Simulation summary

## tetragonal HgPb2 (I4/mmm)
r2SCAN meta-GGA results
density ρ: 11.79 g cm⁻³
formation energy with respect to competing phases: 18 meV per atom
E_coh: 2.01 eV/atom
D(EF): 0.45 per eV per atom
measured: HgPb2 (body-centred tetragonal, I4/mmm): density 12.1 g/cm³ (X-ray density)

## rhombohedral ScTe2Tl (R-3m), temperature: 600, bands: hse06, doping: 20
Boltzmann transport at a constant relaxation time (r2SCAN's bands fitted to HSE06's, with spin-orbit coupling) results
CRTA Seebeck coefficient α at an n-type carrier density of 10²⁰ cm⁻³ and 600 K: -311 uV/K
conductivity effective mass at an electron concentration of 10²⁰ cm⁻³ and 600 K: 0.80 m₀
n-type Fermi surface complexity factor Nv*K* at 10²⁰ cm⁻³ and 600 K: 5.8
maximum n-type power factor at 600 K (τ = 10 fs): 52.0 μW/(cm K²)
best-axis power factor S²σ at optimal electron doping at 600 K for a relaxation time of 10 fs: 75.6 μW/(cm K²)
best-to-worst-axis S²σ ratio at 600 K, at the electron concentration that maximises the best-axis S²σ: 15.8

## monoclinic NaO3RbSi (P2_1)
r2SCAN meta-GGA results
density ρ: 3.50 g cm⁻³
formation energy with respect to competing phases: 17 meV per atom
E_coh: 5.01 eV/atom

## rhombohedral C4ScTi2V (R-3m)
r2SCAN meta-GGA results
net magnetic moment μ: 0.00 μ_B/atom